N2TaTi in P-6 by rev-vdW-DF2 => D(E) averaged from about 0.4 eV below to about 0.4 eV above EF 0.364 states/eV per atom
ordered NbS0.25Se1.75 in P3m1 by r2SCAN+rVV10 (remark: doubtful) => D(E) averaged from about 0.4 eV below to about 0.4 eV above EF 0.672 states/eV per atom
ordered Hf0.25Zr0.75Si in Pmma, in the unit cell of HfTi3Si4 by DFT (PBEsol) => D(E) averaged from about 0.4 eV below to about 0.4 eV above EF 0.391 states/eV per atom
CoNi3Si8 in Imma by rev-vdW-DF2 (remark: doubtful) => D(E) averaged from about 0.4 eV below to about 0.4 eV above EF 0.176 states/eV per atom
CoCuMg14O16 in P4/mmm, (001)-plane biaxial strain: -4.5%, cell clamped out of plane by DFT (PBE) (remark: doubtful) => D(E) averaged from about 0.4 eV below to about 0.4 eV above EF 0.127 states/eV per atom, DOS spin polarization near EF -51.37 %
MnNi in Amm2 by vdW-DF-C09 => D(E) averaged from about 0.4 eV below to about 0.4 eV above EF 1.299 states/eV per atom, maximum atom-resolved spin moment 1.876 Bohr magnetons
Fe2Pt3 in R-3m, spins alternating (11-20) planes by rev-vdW-DF2 => D(E) averaged from about 0.4 eV below to about 0.4 eV above EF 1.254 states/eV per atom, maximum atom-resolved spin moment 2.388 Bohr magnetons, energy relative to the ferromagnetically initialized state 116.6 meV per Fe atom
ordered Hf0.5Zr1.5RuN3 in P-3m1 by DFT (r2SCAN) => D(E) averaged from about 0.4 eV below to about 0.4 eV above EF 0.414 states/eV per atom